When CdO (Fm-3m) is measured, the mean surface energy is 0.5 J/m² (rough surface enthalpy from heat of dissolution of powder, heat of solution calorimetry). Within MACE-MPA-0 (machine-learned potential), the (11-20) surface of wurtzite CdO (film 3.6 angstroms in thickness) is found to have a surface energy per unit area of 0.58 J/m².